Computed values

We ran HSE on RbScS2O8 (P-3m1) and found that its computed band-gap energy is 6.18 eV.